Simulation summary

## CdMnTe2 [No. 164], (11-20) surface, 6.1 Å film
DFT (LDA) results
N(E) within ~0.2 eV of E_F: 0.549 states/eV per atom
spin polarization near the Fermi level: -4.24 %
largest atomic spin magnetic moment: 4.028 μB

## GaSn, thin film exposing the (100) face, about 11 Å thick, with Si for the outermost Sn
DFT-PBE results
N(E) within ~0.2 eV of E_F: 0.487 states/eV per atom

## hexagonal niobium disilicide, (0001) surface, 10.9 Å film
revPBE results
N(E) within ~0.2 eV of E_F: 0.757 states/eV per atom

## CoFe2Ni [No. 123], (110) surface, 4.1 Å film
DFT (LDA) results
N(E) within ~0.2 eV of E_F: 0.939 states/eV per atom
spin polarization near the Fermi level: -62.41 %
largest atomic spin magnetic moment: 2.811 μB